1. Sn2Pt3SSe9 (space group Cm): r²SCAN+D3(BJ) calculated smallest direct gap 0.788 eV
2. CdHg3Te4 (space group R3m, No. 160): vdW-DF2 volume 41 Å³ per atom
3. SrAlGeH (space group P3m1, No. 156): MS2 volume 19 Å³ per atom
4. BaHgSb2 (space group P4/nmm): r²SCAN+rVV10 (remark: doubtful) density of states within about 0.2 eV of the Fermi level 0.179 states/eV per atom
5. TaMo8 (space group I4/mmm, No. 139): GGA-PBEsol (remark: doubtful: the k-mesh, or the interpolation on it, may be too coarse) density of states within about 0.2 eV of the Fermi level 0.555 states/eV per atom
6. Al2CuInO5 (space group P3m1): r²SCAN+rVV10 energy of formation -2.1 eV per atom
7. Mn4Pt5 (space group I4/mmm, No. 139): PET-OMat-S (machine-learned potential) (remark: not the ground state) volume 15 Å³ per atom
8. AgPbOBr (space group P4/nmm, No. 129): r²SCAN+rVV10 volume 26 Å³ per atom
9. Ti2NbN3 (space group Immm, No. 71), (010) in-plane biaxial strain of -1%: r²SCAN volume 10 Å³ per atom
10. Mg3HgSSe3 (space group Pm): LDA (remark: doubtful: it includes the strain energy of another functional's geometry) energy of formation -1.0 eV per atom
11. TiRu3 (space group Pm-3m, No. 221): GGA-PBEsol (remark: doubtful) shear modulus (Hill average) 117.7 GPa, Poisson's ratio (Hill average) 0.312, longitudinal speed of sound in a polycrystal 6.378 km/s, transverse speed of sound in a polycrystal 3.334 km/s, elastic Debye temperature 463.4 K
12. AlBiSiS (space group P3m1): HSE06+D3(BJ) calculated band gap 0.7 eV